Calculated properties

Formula & Space group & Case & Theory & Remark & Result \\
\hline
AgCu6 & Immm & (100) surface, 3.9 Å film & DFT-LDA & doubtful: it includes the strain energy of another functional's geometry & γ$_{surf}$ 2.30 J m⁻² \\
FeIr$_4$Al$_3$ & P4/mmm, tetragonal & - & vdW-DF-cx & - & average DOS within approximately ±0.4 eV of the Fermi level 0.659 states/eV per atom; spin polarisation near the Fermi level -64.03 %; maximum atom-resolved spin moment 3.058 Bohr magnetons \\
Sb$_2$S$_2$Se & C2/m, monoclinic & sulfur-site phosphorus (3-fold site), substitution level 1/12 & MS1 & doubtful: it includes the strain energy of another functional's geometry & substitution energy 1.54 eV \\
Zr$_4$NiGa(100) surface & I422, tetragonal & 10.0 Å thick film & hybrid DFT (HSE06) & - & WF 3.05 eV \\